Calculations on Al migration by the vacancy mechanism in TiSi2 (Cmcm) (on Si's site, paired with a vacancy of Si, axes a < c < b) with r²SCAN (remark: not checked against measurements; activation energies built on it missed their lab check) yield an E_m along [100] of 0.85 eV, an upper limit of the migration energy within the (010) plane of 0.86 eV, an upper limit on the migration energy for diffusion in all three dimensions of 2.01 eV and an E_saddle,max (solute hops) − E_min (solute–vacancy pair) of 0.57 eV.
Calculations on the aqueous AlCl2(H2O)-SbH2 + HBr reaction (Al–Sb cleavage, AlSb cluster model) (adduct-free direct pathway, 1 M etchant as a preformed complex, 3 added explicit waters) with ωB97M-V/SMD//B3LYP-D4 (remark: this method missed its lab check; the metal has fewer neighbors than in many solids, so may react far more easily than its film; the metal may hold too few waters; ωB97M-V's barriers on metals are below measured ones) yield a Gibbs energy of activation at 25 °C taken as the largest increase from the reactants or any preceding minimum of 56.6 kJ mol⁻¹ and a per-bond log10 TST rate (rate in s⁻¹) for 1 M preassociated etchant at T = 25 °C of 2.9.
Calculations on an ordered monolayer of the phosphonic acid C12H27O3P (R-PO(OH)2 → RPO3H* + H*, R = dodecyl, H* on a surface anion) on pristine (100) face of MgO (surface density 3.79 molecules per nm², 1 in each cell) with BEEF-vdW on rev-vdW-DF2 geometries (remark: not checked against measurements) yield a per-molecule reaction energy ΔE_r (from the uncoated surface and gaseous reactant, ΔE_r < 0 favorable) of -2.53 eV.
Calculations on the Li_i-Sc_Ga complex in gallium nitride (charge state +1) with r²SCAN (remark: such values missed their lab check) yield an initial-state ΔBE(N 1s) vs. defect-free crystal (single atom at r = 0.1 Å from defect center) of 0.15 eV, an initial-state ΔBE(N 1s) vs. defect-free crystal (single atom at r = 3.1 Å from defect center) of 0.52 eV, a N 1s core-electron binding energy shift ΔCEBE referenced to defect-free bulk (initial-state model, mean of 2 atoms at a distance of 3.2 Å from the defect centre) of 0.59 eV, a N 1s core-electron binding energy shift ΔCEBE referenced to defect-free bulk (initial-state model, mean of 3 atoms at a distance of 3.3 Å from the defect centre) of -0.11 eV and an initial-state ΔBE(N 1s) vs. defect-free crystal (single atom at r = 4.4 Å from defect center) of 0.54 eV.
With PBEsol on HSE06 geometries, we obtain for the Hg_Sn defect in rutile tin dioxide (charge -1, spin 1/2, about C2h symmetry, nucleus: Sn with 6 O at 2.03 to 2.08 Å, 3.72 Å from the atom with the most spin, mean of 2 alike) (remark: rough, as it's sensitive to the k-mesh; the isotropic part lacks core polarization) a Fermi contact term of the ¹¹⁹Sn hyperfine interaction of 9.90 MHz and an anisotropic ¹¹⁹Sn hyperfine coupling constant b (A∥ = a + 2b) of -3.48 MHz.
With r²SCAN, we obtain for Bi on Ti's site in anatase TiO2 (I41/amd) (net spin 1 μB at charge 0 and 0 μB at charge -1) (remark: one charge is never the lowest (negative U); such energies were too low in their lab check) a vertical transition energy for radiative electron capture, initial charge state 0 of 0.05 eV and a vertical photoionization energy for electron emission from charge state -1 of 1.60 eV.
With DD-PBE0 on HSE06 geometries, we obtain for the P_In-Mg_In complex in indium phosphide (spin-1/2 center with charge 0 and roughly C1 symmetry) a N↑ − N↓ summed over all In atoms of 0.15 electrons, a N↑ − N↓ summed over all Mg atoms of 0.00 electrons and a N↑ − N↓ summed over all P atoms of 0.84 electrons.
With GGA-PBEsol, we obtain for t-phase HfO2 (space group P42/nmc) with 6.25 cation% Ca and 12.5 cation% Nb (zero stress, one Hf26Nb4Ca2O64 special quasirandom structure (SQS)) (remark: not checked against measurements; the tetragonal cell is distorted, and is tetragonal only on average) a calculated E_g (counting any defect levels) of 3.1 eV.
Calculations on the reaction Ge-Se + HCl → Ge-Cl + H-Se of one molecule with one Ge-Se bond in amorphous GeSe (at one 2.41 Å bond picked for a low transition state, with the attacked Ge bonded to 1 Se and 3 Ge, and the leaving Se to 2 Ge at an angle of 113° to the bond, in the product) with r²SCAN+rVV10 (remark: a learned potential made the glass; the attacked bond doesn't fully break) yield a Ge(attacked)–Se(leaving) distance of 2.57 Å, a distance between the attacked Ge and the Cl of the molecule of 2.28 Å, a separation of the migrating hydrogen from the molecule-derived chlorine of 2.91 Å and a d(Se_leaving–H_transferred) of 1.49 Å.
Calculations on a free-standing 1.28 nm thick (0001) film of WC (P-6m2) (9 atomic layers, both faces W-terminated, with 6.8 O atoms/nm² adsorbed in an ordered layer on the top face, 300 K, current along [1-100]) with PBEsol + non-self-consistent spin-orbit coupling on rescaled r²SCAN geometries (remark: not checked against measurements) yield a width-normalised Sharvin conductance G_Sh/W of 6.06 G₀/nm, a ballistic conductance per unit area of 0.369 ×10¹⁵ S/m², a bulk-normalized ballistic conductance per area of 1.24, a relative conductivity σ/σ_bulk (constant-τ approximation, same τ for both) of 1.24 and a ballistic conductance normalised by that of the bare film for the same transport direction of 0.860.
With HSE06 at r²SCAN's lattice, we obtain for the N_O-Ge_La complex in A-type lanthanum oxide (charge 0, at a 4-fold site of O, C1 but nearly Cs symmetry, local vibrational mode: the 2nd highest of 2 found about its light atoms, mostly of atoms other than the defect's N) (remark: its lab check passed, but had no case like this; may lie within the host's longitudinal optical band) a harmonic vibrational frequency of 577 cm⁻¹.
Calculations on HF-induced Si–Si bond breaking in the water-solvated silicon model cluster SiF3-SiF3 (microsolvated by 3 extra waters, 1 mol/L etchant, associative route) with LC-ωPBE-D3(BJ)/SMD//B3LYP-D4 (remark: this method missed its lab check; in ωB97M-V/SMD it lies below a neighboring minimum, so is no barrier from that side) yield a free energy of the third transition state (Si–O bond forming, hydrogen transfer) with respect to the isolated reactants at 25 °C of 29.4 kJ mol⁻¹.
With RPBE ΔSCF on r²SCAN+rVV10 geometries, we obtain for a C atom (bonded to 2 H and 2 C; one of 2 alike) of intact adsorbed BuSH on clean Cu(111) (adsorbate coverage of 1.14 per nm²) (remark: not checked against measurements; the hole is probably overscreened in this small cell) a core-level C 1s binding-energy shift (relative to C bonded to 2 H and 2 C in gaseous BuSH, the lower in binding energy of 2 such, after adding the adsorbate-free surface's work function) of -1.00 eV.
With r²SCAN, we obtain for an O atom (bonded to 1 In, 1 Ga and 1 Zn; 3.10 Å from the defect) at an O vacancy holding two H (charge 0; as two H on metals; the missing O was bonded to 2 Ga and 1 Zn; nearest metals Ga at 1.7 Å, Zn at 2.6 Å, Ga at 2.6 Å, Ga at 3.1 Å and Ga at 3.1 Å) in amorphous In-Ga-Zn oxide (In:Ga:Zn = 1:2:1) (remark: such values missed their lab check; a learned potential made the glass; includes a lasting rearrangement of the glass) an oxygen-17 quadrupolar coupling C_Q of 5.54 MHz and a η (EFG) of 0.52.
With HSE06 on r²SCAN geometries, we obtain for a Ga atom (neighbours O at 1.83, 1.84, 1.89 and 1.92 Å; nearest metal In at 3.09 Å; 4.25 Å from the defect) at an O vacancy with one H 4.1 Å away (charge 0; as H on metal; the missing O was bonded to 1 In and 2 Ga; the metals nearest to the vacant site are In at 1.7 Å, Ga at 2.3 Å, Zn at 2.3 Å, Zn at 3.8 Å and Ga at 3.8 Å) in amorphous InGaZnO4 of low density (4.75 g/cm³) (remark: a learned potential made the glass; this form is never the stable one in HSE06) an integrated s spin density within the atom's PAW sphere of 0.002 electrons, a p spin population ρ_p inside the atom's PAW sphere of 0.003 electrons and a net spin of d character in the atom's projector augmented-wave sphere of 0.001 electrons.
Calculations on the band of the symmetric C-H stretch of CH3 bonded to Si (3 modes per cell) at the reacting site before the step Cl* + SiMe3* → SiMe3Cl (earlier: SiMe3Cl dissociates at its bond to Cl) on bare Ir(111) (1.0 nm² cell) with r²SCAN+rVV10 (remark: such values missed their lab check in r2SCAN+rVV10) yield a harmonic freq. (intensity-weighted avg.) of 2977 cm⁻¹, an anharmonic wavenumber ν̃_anh (Morse approximation) of 2846 cm⁻¹ and a harmonic wavenumber after deuteration (H → D) of 2137 cm⁻¹.
With ωB97M-V/SMD//B3LYP-D4, we obtain for the second transition state in the aqueous oxidation of the Ga-P bond of GaCl2(H2O)-PH2 (a cluster model of GaP) by H2O2 (3 further explicit waters, etchant at 1 mol/L, multistep oxidation; at this point: Ga-O forms and 3 H transfers) a Ga-P WBO (bond to leaving group) of 0.60, an intrinsic atomic orbital partial charge on the central gallium atom of 0.87 e, an IAO atomic charge on the departing P atom of 0.30 e and a Wiberg bond index of the forming Ga–O bond of 0.39.
Calculations on an O atom (bonded to 1 In and 3 Zn; 3.23 Å from the defect) at an O vacancy with one H 2.6 Å away (charge -1; as H on metal; the missing O was bonded to 2 In and 1 Zn; the metals nearest to the vacant site are Zn at 1.7 Å, In at 1.7 Å, In at 1.9 Å, In at 3.2 Å and Zn at 3.7 Å) in amorphous In-Zn-O with In:Zn = 1:2 with r²SCAN (remark: such values missed their lab check; a learned potential made the glass; metals trap two of the electrons, and in HSE06 such forms are almost never as stable as charge +1) yield an oxygen-17 quadrupolar coupling C_Q of 2.38 MHz and a η (EFG) of 0.42.
With PBE0-D3(BJ)//ωB97X-D3(BJ), we obtain for the addition Ta((CH3)3CN)(N(CH3)2)3(g) + SiH2Cl2(g) → Ta(SiH2ClNC(CH3)3)(N(CH3)2)3Cl(g) (remark: not checked against measurements) a H(products) − H(reactants) at 298 K of -106.6 kJ mol⁻¹.
With TASK on r²SCAN geometries, we obtain for diamond-structure Si (Fd-3m) in which In replaces 0.781% of the atoms (N_In = 3.9×10²⁰ cm⁻³) (neutral dopants on a regular lattice, r2SCAN cell of the dopant-free crystal, SOC off) (remark: not checked against measurements) a free-hole density normalized to the dopant density (p/N_dop) of 1.
With HSE, we obtain for O on Te's site in BiSbTe3 (P2/m) (an ordered alloy, on the 2n site with 1 Sb + 2 Bi neighbours at a mean 3.04 Å) a d_NN(O–Sb) at q = 0 of 2.01 Å and an O off-site displacement, q = 0 of 1.18 Å.
With GGA-PBEsol, we obtain for N diffusion along the Σ11 symmetric tilt grain boundary of fcc Au with boundary plane (113) and tilt axis [1-10] (remark: the same calculation in r2SCAN missed its lab check) an activation energy for diffusion along [1-10] (including any defect formation energy) of 0.74 eV, an activation energy for diffusion along [33-2] (including any defect formation energy) of 0.86 eV, a minimum activation energy over directions, referenced to bulk diffusion of 0.01 eV and a Q_gb,min − Q_bulk + E_seg of -0.49 eV.
Calculations on loss of the cyclic C(CH2)CHCHCHCHCH ligand from adsorbed Mo(cyclo-C(CH2)CHCHCHCHCH) to the Mo(110) surface, leaving Mo* with harmonic transition-state theory on optB88-vdW//rev-vdW-DF2 (remark: the same calculation in rev-vdW-DF2 missed its lab check on barriers; an adsorbate's ring lies on the surface, and has nearly left its metal) yield a log10(k_1/s⁻¹), forward step, T = 200 °C of 6.3, a log10(k_1/s⁻¹), forward step, T = 300 °C of 7.4 and a log10(k_1/s⁻¹), forward step, T = 400 °C of 8.2.
With PBEsol on r²SCAN+rVV10 geometries, we obtain for a short-circuited Ru(0001)/ZrO2(111)/Ru(0001) capacitor with a polar Pca2_1 film (6 cation planes thick, hcp Ru strained to fit the film, abrupt single-domain model, polarization counted from cubic fluorite, with 1/2 F added for each outermost cation at its top interface, polarized toward the top interface) (remark: not checked against measurements; rough, as the potential in the film isn't linear; the film became distorted at an interface) an E_⊥ in the film (normal to the film plane, negative if opposing P) of 1.2 MV/cm.